DFT results

With HSE06 on r2SCAN geometries, we obtain for a Ga atom (neighbours O at 1.81, 1.85 and 1.89 Å; H at 1.60 Å; nearest metal Ga at 3.18 Å; 1.6 Å from the defect) at an O vacancy holding two H (charge +2; as one H on metal and a hydroxyl; the missing O was bonded to 1 In, 1 Ga and 1 Zn; nearest metals Ga at 1.8 Å, In at 2.4 Å, Zn at 2.5 Å, Zn at 3.0 Å and Ga at 3.6 Å) in amorphous InGaZnO4 (remark: such values missed their lab check; a learned potential made the glass) a quadrupole interaction constant C_Q of the ⁷¹Ga nucleus of 13.1 MHz and an EFG asymmetry parameter η of 0.54.